First-principles data

With r²SCAN+rVV10, we obtain for the hexagonal MoP(10-11)/tetragonal LaOF(001) interface a shortest interatomic distance across the interface of 2.14 Å and an interface dipole potential of -0.05 eV.
With r²SCAN, we obtain for Cu as an interstitial at the interface of C54-TiSi2(111) on Si(001) (1.12×10¹⁴ per cm²) (remark: another sort of site lies lower; an idealized interface; this method failed its lab check) a ΦBn of 0.43 eV and a Schottky barrier height for holes of 0.35 eV.
With r²SCAN+rVV10, we obtain for the cubic LaRu2(100)/orthorhombic perovskite BaTiO3(100) interface (remark: this method failed a lab check: work of separation) a work of separation of 2.52 J/m^2.
With r²SCAN, we obtain for the interface between IrSn and a-HfO2 (remark: a learned potential made the glass; this method failed a lab check: effective work function on HfO₂) an effective workfunction Φ_eff of 4.398 eV.
With r²SCAN+rVV10, we obtain for the hexagonal PtSn(10-10)/hexagonal MoP(10-11) interface a work of separation of 2.20 J/m^2, a shortest interatomic distance across the interface of 2.56 Å and a contact potential difference Φ(PtSn) − Φ(MoP) of 0.08 eV.
Calculations on crystalline NbVN2 on amorphous HfO2 with r²SCAN (remark: a learned potential made the glass; this method failed its lab check) yield an effective workfunction Φ_eff of 3.945 eV.
Calculations on In2Se3-tet/GeS bilayer with HSE06 with r²SCAN's spin-orbit shift yield a calculated energy gap of GeS of 2.380 eV and a calculated energy gap of In2Se3-tet of 1.504 eV.
With r²SCAN+rVV10 with dielectric-dependent hybrid r²SCAN band edges, we obtain for the cubic AlP(100)/tetragonal ZnSiAs2(100) interface, lattice match 3 (remark: not checked against measurements) a valence-band edge of AlP above that of ZnSiAs2 of -1.08 eV and a conduction-band edge of AlP above that of ZnSiAs2 of -0.30 eV.
With r²SCAN+rVV10, we obtain for the hexagonal VP(10-10)/cubic ScPt3(100) interface a work of separation of 3.46 J/m^2, a shortest interatomic distance across the interface of 2.31 Å and a contact potential difference Φ(VP) − Φ(ScPt3) of -0.39 eV.
Calculations on the monoclinic SrAl4O7(001)/chalcopyrite CuInTe2(110) interface with r²SCAN+rVV10 yield a work of separation of 0.65 J/m^2, a shortest interatomic distance across the interface of 2.12 Å and an interface dipole potential of 0.00 eV.
Calculations on the rhombohedral ZnGeO3(0001)/trigonal HfS2(0001) interface with r²SCAN+rVV10 yield a work of separation of 0.48 J/m^2, a shortest interatomic distance across the interface of 2.56 Å and an interface dipole potential of 0.66 eV.
Calculations on the tetragonal Mo5Si3(100)/4H SiC(10-10) interface with r²SCAN+rVV10 (remark: this method failed a lab check: work of separation) yield a work of separation of 3.48 J/m^2.
With r²SCAN+rVV10, we obtain for Mg-ended KMgF3(001) with a Rh(001) overlayer an interface spacing of 2.51 Å.
With r²SCAN with HSE06 band edges, we obtain for TaIr on AlN(0001) (remark: this method failed its lab check) a φBn of 2.12 eV and a φBp of 3.49 eV.
Calculations on C2/c ZnSiO3(110) on Fm-3m HfO2(111) with r²SCAN+rVV10 yield a work of separation of 1.35 J/m^2, a shortest interatomic distance across the interface of 1.90 Å and an interface dipole potential of 0.23 eV.
Calculations on the cubic MgS(100)/columbite-type CaNb2O6(010) interface with r²SCAN+rVV10 yield a work of separation of 1.30 J/m^2, a shortest interatomic distance across the interface of 1.98 Å and an interface dipole potential of -0.23 eV.